## tetragonal Ru₄V₃Ti (P4/mmm)
AM05 results
remark: doubtful: it includes the strain energy of another functional's geometry
energy of formation: -0.32 eV/atom